DFT results

Formula  Case  Method  Remark  Quadrupole coupling C_Q of ²H [MHz]  Field-gradient asymmetry η
amorphous indium gallium zinc oxide with an atomic ratio of In:Ga:Zn = 1:2:1  H atom (neighbours Ga at 1.58 Å (which has 3 O), In at 2.01 Å (5 O); nearest O at 2.46 and 2.72 Å) at an O vacancy holding two H (charge +2; as one H on metal and a hydroxyl; the missing O was bonded to 1 In, 2 Ga and 1 Zn; nearest metals Ga at 1.7 Å, Ga at 2.2 Å, In at 2.4 Å, Zn at 2.5 Å and Zn at 3.6 Å)  HSE06 on r2SCAN geometries  such values missed their lab check, which had only other elements; a learned potential made the glass  0.079  0.31